Computed values

crystal	system	functional	remark	result
GeO$_{2}$/Ge(001) (model 2)	Ge atom (bonded to 2 O at 1.76 to 1.79 Å and 2 Ge at 2.44 to 2.54 Å; 0.5 Å into the amorphous GeO2 from the interface) in a stack	PBEsol ΔSCF on HSE06 geometries	atoms' shifts narrowly missed their lab check; one small model of the interface; includes this model's interface dipole	core-level Ge 2p binding-energy shift (relative to the mean line inside the Ge) 0.70 eV; initial-state part of the Ge 2p shift (relative to the mean line inside the Ge) 0.04 eV; final-state (screening) part of the Ge 2p shift (relative to the mean line inside the Ge) 0.66 eV
a 4-atom Ag cluster on a free monolayer of MoS2, with one top S in 16 missing	lowest heaped or upright form	r²SCAN+rVV10	-	shortest Ag-Ag distance within the cluster 2.67 Å; shortest distance to a surface S atom 2.47 Å; net Bader charge on the cluster 0.71 e; net Hirshfeld spin moment on the cluster 0.1 μB; adhesion energy against the free cluster frozen in this shape (positive if bound) 4.49 eV
interstitial O at the coincidence interface of tetragonal MoSi2(110) with bcc Ta(110)	lowest-energy interstitial configuration, solute areal density 1/(1.06 nm²), 3-to-7 surface-cell match at 24.7° rotation, Ta strained 1.4% and -3.1% to fit	r²SCAN	not checked against measurements; an idealized interface, with no sites tried inside the Ta	segregation energy from an interstitial site in bulk MoSi2 (negative if bound) -5.12 eV
dissociation of adsorbed CH$_{3}$C(CH$_{2}$)CH$_{2}$ into adsorbed trimethylenemethane and H on Cu(111)	tmm: trimethylenemethane	optB88-vdW//rev-vdW-DF2	the same calculation in rev-vdW-DF2 missed its lab check	activation barrier from the adsorbed reactant 1.16 eV
gaseous TiCl4(AsH3)	name: (arsine)tetrachlorotitanium	ωB97M-V without VV10//ωB97X-D3(BJ)	not checked against measurements	mean static electronic polarizability 19.6 Å³
the gas-phase insertion In(CH3)3 + SiCl2 → In(SiCl2CH3)(CH3)2	-	PW6B95-D3(BJ) on a saddle from the learned potential OrbMol-v2	not checked against measurements; DFT didn't confirm this saddle	transition-state electronic energy relative to the separated reactants (singlet path) -23.9 kJ/mol
step in which adsorbed Mo(CH$_{2}$CHCH$_{2}$)$_{4}$ and adsorbed O react to give adsorbed Mo(CH$_{2}$CHCH$_{2}$)$_{3}$(CH$_{2}$CHCH) and adsorbed OH on Mo(110)	-	optB88-vdW//rev-vdW-DF2	this method puts whole depositions too far uphill	reaction energy (each species adsorbed separately) -2.99 eV
layered hexagonal (held flat) GaN with Y on 25% of the cation sites	stress-free, one quasi-random Ga36Y12N48 cell	HSE06 on r²SCAN+rVV10 geometries	not checked against measurements	highest filled level relative to the wurtzite phase's (aligned at the anions) 0.71 eV; lowest empty level relative to the wurtzite phase's (aligned at the anions) -0.14 eV
TiN	iron on the titanium site	PBEsol	not checked against measurements	change in formation energy at a hydrostatic volume change of -1.5% -18 meV; change in formation energy at a hydrostatic volume change of +1.5% 15 meV; change in formation energy at -2% biaxial strain in the (001) plane -62 meV; change in formation energy at +2% biaxial strain in the (001) plane 11 meV; change in formation energy at -1% strain under uniaxial stress along [100] -10 meV; change in formation energy at +1% strain under uniaxial stress along [100] 4 meV
HfO$_{2}$ in the polar orthorhombic Pca2_1 structure with Sc replacing 6.25% of the cations and O vacancies on 1.56% (compensating) and 1.56% (uncompensated) of the O sites	zero stress, single Hf$_{30}$Sc$_{2}$O$_{62}$ SQS, homogeneous polarization switching via the tetragonal phase	r²SCAN+rVV10	-	mean travel of the anions relative to the cations 0.553 Å; effective charge of an anion over its travel -1.94 e
gas-phase reaction MoH2Cp2 + Si(O)(OSiH3)2 → MoH(OSiH(OSiH3)2)Cp2	second reactant: a molecular model of a silanone, which is an Si=O; surface modeled: silica	ωB97M-V//ωB97X-D3(BJ)	not checked against measurements	activation enthalpy at 298 K (from separated reactants, singlet path) -31.0 kJ/mol
loss of one H atom from adsorbed BHF to the Rh(211) surface, leaving BF* and H*	-	harmonic transition-state theory on optB88-vdW//rev-vdW-DF2	the same calculation in rev-vdW-DF2 missed its lab check on barriers; the saddle is mainly another motion than the bond's breaking	log10 of the forward rate constant in s⁻¹ (200 °C) 12.5; log10 of the forward rate constant in s⁻¹ (300 °C) 12.5; log10 of the forward rate constant in s⁻¹ (400 °C) 12.6; log10 of the backward rate constant in s⁻¹ (300 °C, per site at unit coverages) 1.1
SiO$_{2}$/4H-SiC structure (polar faces) after nitridation	Si atom (bonded to 3 O at 1.64 to 1.65 Å and 1 Si at 2.53 Å; 1.3 Å from the defect's centre; 5.8 Å into the amorphous SiO2 from the interface at the C face (000-1) of 4H-SiC) at an O vacancy (charge 0; 5.4 Å into the amorphous SiO2 from the interface at the Si face (0001) of 4H-SiC) in a stack	r²SCAN ΔSCF on HSE06 geometries	atoms' shifts narrowly missed their lab check; one small model of the interface; the frozen core made Si's shifts 12% too large in test molecules	core-level Si 2p binding-energy shift (relative to the same atom without the defect) -0.67 eV
thermal ALD of Ni2Si on Ni-terminated δ-Ni2Si(100) (axes b < a < c) from Ni(iPr-amd)2, then SiH3N(CH3)2	doses: 10 Pa for 2 s then 100 Pa for 10 s, with 5 s purges, iPr-amd: N,N'-diisopropylacetamidinate	a mean-field microkinetic model on r²SCAN+rVV10//rev-vdW-DF2 (worse than guessing on published processes)	this model missed its lab check; growth from the precursor alone may be false; the model has no sink for the precursor's carbon, so any that stays limits growth; saturation is unsure, as dense layers rebuild the surface; unlimited, CVD-like growth from an endless supply of gas, off the film's composition, with solid C favoured; the precursor alone deposits more if its residues can form a compound	net Ni growth per cycle (300 °C) 2.5 atoms/nm²; net Si growth per cycle (300 °C) 5.1 atoms/nm²; net Ni growth per cycle (400 °C) 18 atoms/nm²; net Si growth per cycle (400 °C) 36 atoms/nm²
gas-phase reaction Al(nBu)Cl2 → AlHCl2 + C4H8	C4H8: 1-butene	CCSD(T)//PBE0-D3(BJ)	the same calculation in ωB97M-V missed its lab check	activation enthalpy at 298 K (one step) 140.5 kJ/mol
interstitial H in amorphous In-Ga-Zn oxide (In:Ga:Zn = 2:3:1)	charge +1, as a hydroxyl whose O is bonded to Ga at 1.88 Å, Ga at 1.95 Å, with the next O 1.53 Å from H	r²SCAN	a learned potential made the glass; this method's wavenumbers just missed their lab check	harmonic O-H stretch wavenumber 2813 cm-1; O-H bond length 1.011 Å; Bader charge of H 0.63 e
gaseous Si(nPr)Cl⁻	doublet, anion of: chloro(propyl)silicon	ωB97X-D3(BJ)	-	Si-C distance (center to ligand) 1.946 Å; Si-Cl distance 2.248 Å; C-Si-Cl angle 95 degrees
non-crystalline InGaZnO$_{4}$	Ga atom (bonded to 5 O; 2.89 Å from the defect) at interstitial H (charge +1; as a hydroxyl; nearest metals Ga at 2.4 Å, Zn at 2.4 Å, Zn at 2.5 Å, Zn at 2.8 Å and Ga at 2.9 Å)	r²SCAN	such values missed their lab check; a learned potential made the glass	quadrupole coupling C_Q of ⁷¹Ga 12.2 MHz; field-gradient asymmetry η 0.55
aqueous-phase conversion of [Hf(OH)$_{6}$]²⁻ to [Hf(C$_{6}$H$_{4}$O$_{2}$)(OH)$_{4}$]²⁻ with uptake of one C$_{6}$H$_{6}$O$_{2}$ and release of 2 H$_{2}$O	ligand, in any protonation state: catecholate	PBE0-D3(BJ)/SMD//B3LYP-D4 with 12 explicit outer waters	not checked against measurements, and ωB97M-V/SMD's mean absolute error on binding constants is 1.8 log units; a structure keeps a stray imaginary mode	log10 of the equilibrium constant at 25 °C 10.4
amorphous gallium-zinc oxide (5:1 Ga:Zn)	Ga atom (bonded to 4 O at 1.84 to 1.91 Å), quenched sample no. 2, free of defects	r²SCAN	such values missed their lab check; a learned potential made the glass	quadrupole coupling C_Q of ⁷¹Ga 34.8 MHz; field-gradient asymmetry η 0.09
amorphous In-Ga-Zn oxide (In:Ga:Zn = 1:2:1)	In atom (bonded to 6 O; to 5 O without the defect; 2.62 Å from the defect) at interstitial H (charge +1; as a hydroxyl; nearest metals Ga at 2.5 Å, Ga at 2.5 Å, In at 2.6 Å, Ga at 2.9 Å and Ga at 3.3 Å)	r²SCAN	not checked against measurements; a learned potential made the glass; without the cell's charged background, about 0.2 eV higher per unit of positive charge; with the core hole its sign may differ	initial-state In 1s binding-energy shift (relative to its element's mean in the defect-free film) -0.30 eV; initial-state In 1s binding-energy shift (relative to the same atom without the defect) -0.27 eV
gas-phase ion-pair formation e⁻ + WCp2 → WCp⁺ + Cp⁻ + e⁻	-	ωB97M-V//ωB97X-D3(BJ)	not checked against measurements; a ground state's spin is unsure	thermochemical threshold energy at 0 K 10.47 eV
clean GaN(000-1)-2×2 with Ga adatoms	reaction AlCl3(g) → AlCl2* + Cl* (dissociative adsorption; AlCl2 goes to the N rest atom and Cl to the Ga adatom) at an adatom and the nearest rest atom (bare Ga and bare N), 1.05 nm² cell	rev-vdW-DF2//r²SCAN+rVV10	r2SCAN+rVV10 missed its lab check on barriers	activation barrier (from the adsorbed state) 0.60 eV; transition-state energy (relative to the separated reactants) -3.39 eV; reverse barrier 0.92 eV
layered hexagonal GaN (layers constrained to be planar) with 33.3% of all cations replaced by Sc, exclusively in alternate basal planes	no external stress, supercell composition Ga$_{32}$Sc$_{16}$N$_{48}$	r²SCAN	not checked against measurements	energy relative to the wurtzite phase 228.0 meV per formula unit